Calculations on C8H6N2O2S4 (space group P-1) (pressure: 6 GPa) with r2SCAN+D3(BJ) yield a mean electron effective mass of 0.45 electron masses.
With rSCAN, we obtain for HgMgTe2 (space group Pmn21) ([010] axis strained by +1.5%, remaining dimensions unchanged) a mean electron effective mass of 0.10 electron masses.
With HSE06 hybrid DFT, we obtain for pyrochlore calcium pyrotantalate (under biaxial strain of -2% in the (001) plane) a mean electron effective mass of 0.67 electron masses.
Calculations on FO2RbSe (space group P21/m) (under biaxial strain of +1.6% in the (001) plane, other dimensions fixed) with HSE06 hybrid DFT (remark: doubtful) yield a mean electron effective mass of 1.24 electron masses.